Calculated properties

VNi2 (I4/mmm); PET-OMat-S (machine-learned potential) (remark: without LO-TO splitting); top optical phonon: 268 cm-1